Simulation summary

crystal & symmetry & system & theory & remark & result \\
\hline
PtIn2 & Fm-3m & W substituting for Pt, 1 in 8 & optB88-vdW & - & near-Fermi-level density of states (DOS, window half-width ≈ 0.4 eV) 0.452 states/eV per atom \\
orthorhombic ordered Zr0.5Ti0.5TaSi4 & Amm2, No. 38 & neutral Ti on the Si site (next to 4 Si, 2 Ta and 2 Ti), 36-atom cell & r2SCAN+SOC & - & near-Fermi-level density of states (DOS, window half-width ≈ 0.4 eV) 0.400 states/eV per atom \\
HfTaS2Se2 & Cm & As substituting for Se (next to 3 Ta), 1 in 12 & optPBE-vdW & - & near-Fermi-level density of states (DOS, window half-width ≈ 0.4 eV) 0.329 states/eV per atom \\
tetragonal RaCrS2 & P4/nmm, No. 129 & Se substitutional on S (6-fold site), 1 in 16 & DFT (r2SCAN) & - & near-Fermi-level density of states (DOS, window half-width ≈ 0.4 eV) 0.176 states/eV per atom; spin polarization ratio near the Fermi energy 98.28 %; net spin magnetisation per cell 32 μ_B; maximum local spin moment 3.679 μ_B \\
L12 CrPt3 & Pm-3m, No. 221 & Ag substitutional on Cr, 1 in 8 & r2SCAN+rVV10 & - & near-Fermi-level density of states (DOS, window half-width ≈ 0.4 eV) 1.059 states/eV per atom; spin polarization ratio near the Fermi energy 44.58 %; maximum local spin moment 3.152 μ_B \\
trigonal NbMo3Se6Te2 & P3m1, No. 156 & - & DFT (LDA) & - & near-Fermi-level density of states (DOS, window half-width ≈ 0.4 eV) 0.260 states/eV per atom \\
orthorhombic ordered NbAs0.125P0.875 & Amm2, No. 38 & Pb substitutional on P (site 4 of 5), 1 in 14 & DFT (r2SCAN) & - & near-Fermi-level density of states (DOS, window half-width ≈ 0.4 eV) 0.361 states/eV per atom \\
tetragonal CoNi2Cu2Al5 & P4mm, No. 99 & - & DFT (r2SCAN) & - & near-Fermi-level density of states (DOS, window half-width ≈ 0.4 eV) 0.307 states/eV per atom; spin polarization ratio near the Fermi energy 0.54 %; maximum local spin moment 0.809 μ_B \\
orthorhombic Y5AgZn2 & Fmmm, No. 69 & Cd substitutional on Zn, 1 in 8 & OFR2 & - & near-Fermi-level density of states (DOS, window half-width ≈ 0.4 eV) 1.149 states/eV per atom \\
hexagonal Sc3Co2In4 & P-6, No. 174 & - & DFT (LDA) & - & near-Fermi-level density of states (DOS, window half-width ≈ 0.4 eV) 0.648 states/eV per atom; spin polarization ratio near the Fermi energy -10.96 %; maximum local spin moment 0.475 μ_B \\
ThSi2-type YSi2 & I41/amd & Lu substituting for Y, 1 in 10 & TPSS & - & near-Fermi-level density of states (DOS, window half-width ≈ 0.4 eV) 0.422 states/eV per atom \\
Ba4MgIn & P4/mmm & neutral Ba vacancy (4-fold site), 24-atom cell & hybrid DFT (HSE06) & - & near-Fermi-level density of states (DOS, window half-width ≈ 0.4 eV) 0.936 states/eV per atom \\
monoclinic Au7AgIn2Sn2 & C2/m, No. 12 & - & DFT-PBEsol & - & near-Fermi-level density of states (DOS, window half-width ≈ 0.4 eV) 0.356 states/eV per atom \\
orthorhombic Pd5Si & Cmcm, No. 63 & neutral O interstitial, 36-atom cell & DFT-PBEsol & - & near-Fermi-level density of states (DOS, window half-width ≈ 0.4 eV) 0.705 states/eV per atom \\
hexagonal dihafnium sulfide & P63/mmc, No. 194 & I substitutional on S, 1 in 8 & DFT-PBEsol & - & near-Fermi-level density of states (DOS, window half-width ≈ 0.4 eV) 0.522 states/eV per atom \\
cubic HfNi4Au & F-43m, No. 216 & - & r2SCAN+rVV10 & - & near-Fermi-level density of states (DOS, window half-width ≈ 0.4 eV) 0.677 states/eV per atom \\
rhombohedral LaIrAl2 & R3m, No. 160 & In substitutional on Al (site 2 of 2), 1 in 16 & hybrid DFT (HSE06) & - & near-Fermi-level density of states (DOS, window half-width ≈ 0.4 eV) 0.566 states/eV per atom \\
hexagonal Sc3Sb2Te & P63/mmc, No. 194 & Cl substitutional on Te, 1 in 6 & mBEEF & - & near-Fermi-level density of states (DOS, window half-width ≈ 0.4 eV) 0.450 states/eV per atom \\
Ag13In3 & Amm2 & Hg substituting for In (next to 11 Ag and 1 In), 1 in 6 & hybrid DFT (HSE06) & doubtful & near-Fermi-level density of states (DOS, window half-width ≈ 0.4 eV) 0.229 states/eV per atom \\
ZrAuCu4 & F-43m & - & DFT (r2SCAN) & doubtful: the average over energy may be far from the value at the Fermi level itself, and can even change the other way & near-Fermi-level density of states (DOS, window half-width ≈ 0.4 eV) 0.425 states/eV per atom \\
La6Bi2AsTe3 & P-1 & neutral La vacancy (next to 1 As, 2 Bi and 3 Te), 36-atom cell & r2SCAN+SOC & - & near-Fermi-level density of states (DOS, window half-width ≈ 0.4 eV) 0.396 states/eV per atom \\
tetragonal Y2Co4Si3P & P4mm, No. 99 & neutral Si-site vacancy (site 3 of 3), 40-atom cell & DFT-PBEsol & - & near-Fermi-level density of states (DOS, window half-width ≈ 0.4 eV) 0.684 states/eV per atom; net spin magnetisation per cell 2.441 μ_B; maximum local spin moment 0.308 μ_B \\
Ta3Sn & Pm-3n & W substituting for Ta, 1 in 24 & HISS & - & near-Fermi-level density of states (DOS, window half-width ≈ 0.4 eV) 0.672 states/eV per atom \\
cubic W3Sn & Pm-3n, No. 223 & - & WC & - & near-Fermi-level density of states (DOS, window half-width ≈ 0.4 eV) 0.513 states/eV per atom \\